Calculated properties

[HSE06] V15IrIn15AsO64 (space group P1): calculated band gap = 1.9 eV